DFT results

[r²SCAN+rVV10] BaThTe4 (C2/m): plasma frequency = 3.07 eV, rms Fermi velocity = 12.2 ×10⁵ m/s, resistivity times mean free path = 63.3 ×10⁻¹⁶ Ω m², lowest plasma frequency = 0.07 eV, highest plasma frequency = 5.32 eV, resistivity times mean free path along best axis = 21.1 ×10⁻¹⁶ Ω m²
[r²SCAN] Ag7Se3S (No. 8): plasma frequency = 1.89 eV, rms Fermi velocity = 2.79 ×10⁵ m/s, resistivity times mean free path = 43.3 ×10⁻¹⁶ Ω m², lowest plasma frequency = 0.88 eV, highest plasma frequency = 2.58 eV, resistivity times mean free path along best axis = 24.0 ×10⁻¹⁶ Ω m²
[r²SCAN] Sc3NSe (Cmcm): plasma frequency = 3.29 eV, rms Fermi velocity = 3.46 ×10⁵ m/s, resistivity times mean free path = 16.1 ×10⁻¹⁶ Ω m², lowest plasma frequency = 2.79 eV, highest plasma frequency = 3.90 eV, resistivity times mean free path along best axis = 11.5 ×10⁻¹⁶ Ω m²
[r²SCAN] ScNbRu2 (No. 51): plasma frequency = 4.23 eV, rms Fermi velocity = 6.34 ×10⁵ m/s, resistivity times mean free path = 18.1 ×10⁻¹⁶ Ω m², lowest plasma frequency = 3.60 eV, highest plasma frequency = 4.60 eV, resistivity times mean free path along best axis = 15.3 ×10⁻¹⁶ Ω m²
[r²SCAN+rVV10] Ba3Au4Sb4 (No. 71): plasma frequency = 3.15 eV, rms Fermi velocity = 6.04 ×10⁵ m/s, resistivity times mean free path = 33.9 ×10⁻¹⁶ Ω m², lowest plasma frequency = 2.13 eV, highest plasma frequency = 3.61 eV, resistivity times mean free path along best axis = 26.3 ×10⁻¹⁶ Ω m²
[r²SCAN] ScMn10Si2 (No. 63): plasma frequency = 1.36 eV, rms Fermi velocity = 1.15 ×10⁵ m/s, resistivity times mean free path = 32.9 ×10⁻¹⁶ Ω m², lowest plasma frequency = 1.03 eV, highest plasma frequency = 1.51 eV, resistivity times mean free path along best axis = 27.5 ×10⁻¹⁶ Ω m²
[r²SCAN] CaPdCuZn (No. 160): plasma frequency = 6.40 eV, rms Fermi velocity = 8.90 ×10⁵ m/s, resistivity times mean free path = 11.0 ×10⁻¹⁶ Ω m², lowest plasma frequency = 4.69 eV, highest plasma frequency = 7.10 eV, resistivity times mean free path along best axis = 9.26 ×10⁻¹⁶ Ω m²
[r²SCAN] Ca8Rh2Pd (No. 8): plasma frequency = 2.58 eV, rms Fermi velocity = 3.51 ×10⁵ m/s, resistivity times mean free path = 27.2 ×10⁻¹⁶ Ω m², lowest plasma frequency = 2.26 eV, highest plasma frequency = 2.96 eV, resistivity times mean free path along best axis = 21.7 ×10⁻¹⁶ Ω m²